Computed values

the reaction Ir(C2H4)(Cp)* → Ir(C2H4)* + (Cp)* on Ir(111)
functional: harmonic transition-state theory on r²SCAN+rVV10//rev-vdW-DF2
remark: the same calculation in rev-vdW-DF2 missed its lab check on barriers
base-10 logarithm of the per-site reverse rate constant in s⁻¹ at 300 °C and unit coverages: 5.8

reaction Hf(CH3OH)(MeCp)2N* → Hf(MeCp)2N* + CH3OH* on Hf/N-terminated HfN(100)
functional: harmonic transition-state theory on rev-vdW-DF2
remark: this method missed its lab check on barriers; an adsorbate's ring lies on the surface, and has nearly left its metal
base-10 logarithm of the per-site reverse rate constant in s⁻¹ at 300 °C and unit coverages: 6.9

SiH4* → SiH3* + H* on Ru(0001) at an hfac precoverage of 1.3 nm⁻², 1.59 nm² cell, hfac: hexafluoroacetylacetonate
functional: harmonic transition-state theory on rev-vdW-DF2
remark: this method missed its lab check on clean surfaces' barriers; no saddle, as the path falls straight to the products; may be too fast, as any rise to the separated fragments isn't counted; a reactant or product has no intact minimum
base-10 logarithm of the per-site reverse rate constant in s⁻¹ at 300 °C and unit coverages: 10.8

reaction Mo(C6H6)2* + O* → Mo(cyclo[CCHCHCHCHCH])(C6H6)* + OH* on Mo(111)
functional: harmonic transition-state theory on optB88-vdW//rev-vdW-DF2
remark: the same calculation in rev-vdW-DF2 missed its lab check on barriers; an adsorbate's ring lies on the surface, and has nearly left its metal
base-10 logarithm of the per-site reverse rate constant in s⁻¹ at 300 °C and unit coverages: -22.5

splitting of surface-bound SiH3Cl into adsorbed SiH3 and one chlorine adatom on the silicon-terminated (110) face of Mo3Si precovered with 5.9 iodine atoms per square nanometer, 1.35 nm² cell
functional: harmonic transition-state theory on r²SCAN+rVV10//rev-vdW-DF2
remark: the same calculation in rev-vdW-DF2 missed its lab check on clean surfaces' barriers; an adsorbed state may be short-lived
base-10 logarithm of the per-site reverse rate constant in s⁻¹ at 300 °C and unit coverages: 9.5

surface step Rh(hfac)* → Rh* + hfac* on Rh(100), hfac: hexafluoroacetylacetonate
functional: harmonic transition-state theory on rev-vdW-DF2
remark: this method missed its lab check on barriers
base-10 logarithm of the per-site reverse rate constant in s⁻¹ at 300 °C and unit coverages: 8.8

reaction Al(hfac)* → Al* + hfac* on Al/Cu-terminated θ-CuAl2(101), hfac: hexafluoroacetylacetonate
functional: harmonic transition-state theory on optB88-vdW//rev-vdW-DF2
remark: the same calculation in rev-vdW-DF2 missed its lab check on barriers; the surface itself rearranges; a much lower path may exist
base-10 logarithm of the per-site reverse rate constant in s⁻¹ at 300 °C and unit coverages: 6.9

reaction SiH3Cl* → SiH3* + Cl* on Si-terminated IrSi(011) (axes b < a < c) precovered with 8.9 Cl per nm², 1.57 nm² cell
functional: harmonic transition-state theory on RPBE//rev-vdW-DF2
remark: the layer rearranges into a higher form than its reference, and a lower one may exist
base-10 logarithm of the per-site reverse rate constant in s⁻¹ at 300 °C and unit coverages: -4.7
decadic logarithm of the reactive sticking coefficient at 300 °C in the absence of blocking by the layer: -30.4

the reaction SiH3SiHSiH3* → SiH3SiH* + SiH3* on Ni/Si-terminated NiSi(010) (axes b < a < c)
functional: harmonic transition-state theory on optB88-vdW//rev-vdW-DF2
remark: the same calculation in rev-vdW-DF2 missed its lab check on barriers; a pose with a barely broken bond is lower; the surface itself rearranges
base-10 logarithm of the per-site reverse rate constant in s⁻¹ at 300 °C and unit coverages: 7.3

I2(a) → 2 I(a), CoSi2(110), Co/Si termination
functional: harmonic transition-state theory on optB88-vdW//rev-vdW-DF2
remark: the same calculation in rev-vdW-DF2 missed its lab check on barriers; no saddle, as the path falls straight to the products; a reactant or product has no intact minimum
base-10 logarithm of the per-site reverse rate constant in s⁻¹ at 300 °C and unit coverages: -2.8

the reaction TaCp(CO)2* → Ta(CO)2* + (Cp)* on N-terminated ε-TaN(10-11)
functional: harmonic transition-state theory on RPBE//rev-vdW-DF2
remark: a much lower path may exist
base-10 logarithm of the per-site reverse rate constant in s⁻¹ at 300 °C and unit coverages: 8.7

splitting of surface-bound Si3H8 into adsorbed SiH3SiHSiH3 and one hydrogen adatom on the silicon-terminated (10-12) face of NbSi2 precovered with 6.5 bromine atoms per square nanometer, 1.53 nm² cell
functional: harmonic transition-state theory on r²SCAN+rVV10//rev-vdW-DF2
remark: the same calculation in rev-vdW-DF2 missed its lab check on clean surfaces' barriers; the surface itself rearranges; the layer rearranges into a higher form than its reference, and a lower one may exist; an adsorbed state may be short-lived; the barrier may be far too high, as the top wasn't joined to the reactant; getting through the layer probably has a higher barrier; no saddle, as the path falls straight to the products
base-10 logarithm of the per-site reverse rate constant in s⁻¹ at 300 °C and unit coverages: 3.6